Calculations on a sheet of HfZrSe6 (+2% biaxial strain in its plane) with PET-OMAD-S (machine-learned potential) yield a strain energy Es of 5.900 meV per atom and a mean normal membrane stress (tension positive) of 1.849 N/m.
With PET-OMAD-S (machine-learned potential), we obtain for Hf3ZrMo8 [R3m] (-1.6% biaxial strain in the (0001) plane) a strain energy Es of 6.329 meV per atom and a ⟨σ∥⟩ (tension positive) of -3.754 GPa.
Calculations on the scandium indium nitride Sc3InN4 [Pm-3m, #221] (-0.8% biaxial strain in the (001) plane) with CHGNet 0.3.0+D3(BJ) (machine-learned potential) yield a strain energy Es of 1.195 meV per atom and a ⟨σ∥⟩ (tension positive) of -2.073 GPa.
Calculations on Ta2VSi6 [C222] (-3% biaxial strain in the (001) plane) with SevenNet-l3i5 (machine-learned potential) yield a strain energy Es of 22.00 meV per atom and a ⟨σ∥⟩ (tension positive) of -8.653 GPa.
Calculations on the barium lead tin oxide BaPbSn2O6 [Amm2, #38] (+0.8% biaxial strain in the (001) plane) with PET-OMat-S (machine-learned potential) yield a strain energy Es of 1.515 meV per atom and a ⟨σ∥⟩ (tension positive) of 2.056 GPa.
With LDA, we obtain for Ge2SbGaTe5 [P3m1, #156] (+3% biaxial strain in the (0001) plane, other dimensions held) a strain energy Es of 17.31 meV per atom and a ⟨σ∥⟩ (tension positive) of 3.222 GPa.
With CHGNet 0.3.0 (machine-learned potential), we obtain for Mn2FeNi intermetallic [P2/m, #10] (-1.6% biaxial strain in the (001) plane) a strain energy Es of 5.546 meV per atom and a ⟨σ∥⟩ (tension positive) of -5.481 GPa.
With PET-MAD-S 1.6 (machine-learned potential), we obtain for the cadmium zinc sulfide CdZnS2 [P3m1, #156] (+1.5% uniaxial strain along [1-100], other dimensions held) a strain energy Es of 1.357 meV per atom and a σ_uniaxial (tensile > 0) of 1.317 GPa.
Calculations on polar orthorhombic ZrO2 (-1.2% uniaxial strain along [001]) with rigid-ion Morse (force field) yield a strain energy Es of 2.238 meV per atom and a σ_uniaxial (tensile > 0) of -5.204 GPa.
With GFN1-xTB (tight binding), we obtain for WMoS2Se2 [P-6m2] (-3.6% biaxial strain in the (0001) plane) (remark: doubtful: it relaxed to a cell whose proportions differ from the given one's by over 8%) a strain energy Es of 30.33 meV per atom and a ⟨σ∥⟩ (tension positive) of -7.938 GPa.
With PBEsol, we obtain for Hf2ZrGeSi2N8 [C2, #5] (+2% uniaxial strain along [010]) a strain energy Es of 2.528 meV per atom and a σ_uniaxial (tensile > 0) of 3.490 GPa.
With SevenNet-0 (machine-learned potential), we obtain for an ultrathin sheet of Mn4Se3Te (+1.5% uniaxial strain along a shortest lattice vector) a strain energy Es of 0.834 meV per atom and a uniaxial stress (tension positive) of 0.543 N/m.
With r2SCAN, we obtain for Hf3ZrSi4S4 [I4mm] (+1.6% biaxial strain in the (100) plane) (remark: doubtful) a strain energy Es of 7.082 meV per atom.
Calculations on Au9HgSn2 [C2] (+1% biaxial strain in the (001) plane) with PBE (remark: doubtful) yield a strain energy Es of 1.130 meV per atom.
Calculations on Hg4MgSeTe4 [I-4, #82] (-1.5% uniaxial strain along [110]) with PBE yield a strain energy Es of 0.631 meV per atom and a σ_uniaxial (tensile > 0) of -0.392 GPa.
With Vashishta (force field), we obtain for 15R-SiC [R3m] (+2.4% biaxial strain in the (0001) plane) a strain energy Es of 15.61 meV per atom and a ⟨σ∥⟩ (tension positive) of 9.597 GPa.
With PBEsol, we obtain for BaSrZrSnO6 [F-43m, #216] (+1.2% biaxial strain in the (001) plane) a strain energy Es of 4.058 meV per atom and a ⟨σ∥⟩ (tension positive) of 3.907 GPa.
With PET-OMat-S (machine-learned potential), we obtain for the tantalum vanadium tungsten nitride TaVWN3 [Amm2, #38] (+1.2% uniaxial strain along [001]) a strain energy Es of 2.464 meV per atom and a σ_uniaxial (tensile > 0) of 6.434 GPa.
Calculations on the copper gallium aluminum oxide Cu2GaAlO4 [P-3m1, #164] (+2% biaxial strain in the (0001) plane) with PBEsol yield a strain energy Es of 7.010 meV per atom and a ⟨σ∥⟩ (tension positive) of 5.759 GPa.
With PBEsol, we obtain for In3AlO6 [R3] (+1.6% biaxial strain in the (0001) plane, other dimensions held) a strain energy Es of 7.884 meV per atom and a ⟨σ∥⟩ (tension positive) of 7.039 GPa.
With PBE, we obtain for Al8P2As3Sb3 [P3m1, #156] (-1.2% uniaxial strain along [0001]) a strain energy Es of 1.397 meV per atom and a σ_uniaxial (tensile > 0) of -1.448 GPa.
With MACE-MPA-0 (machine-learned potential), we obtain for the lanthanum lead tin oxide La2PbSnO6 [R-3, #148] (-1.2% uniaxial strain along [11-20]) a strain energy Es of 0.824 meV per atom and a σ_uniaxial (tensile > 0) of -1.307 GPa.
With PBE, we obtain for Si3Ge3N8 [Pm, #6] (+1% biaxial strain in the (001) plane, other dimensions held) (remark: doubtful) a strain energy Es of 3.255 meV per atom.
With PBE, we obtain for Ga4P2AsSb [Amm2] (-1.5% uniaxial strain along [100]) a strain energy Es of 1.872 meV per atom and a σ_uniaxial (tensile > 0) of -1.671 GPa.